First-principles data

Cu$_{2}$SnTi$_{2}$ (space group P4/mbm); r2SCAN; incompressibility 133 GPa
AgBaSn (space group P6$_{3}$/mmc); r2SCAN; incompressibility 37 GPa
TiAl2 (space group P6/mmm); r2SCAN; incompressibility 117 GPa
GeHfSe (space group P4/nmm); r2SCAN; incompressibility 117 GPa
LuMnSi2 (space group Cmcm); r2SCAN; incompressibility 127 GPa
AsBSnZr$_{6}$ (space group P-6); r2SCAN; incompressibility 130 GPa
Al$_{3}$FeO$_{6}$ (space group R-3); r2SCAN+U; incompressibility 245 GPa
Be$_{7}$Ni$_{3}$Sc$_{2}$ (space group P6/mmm); r2SCAN; incompressibility 129 GPa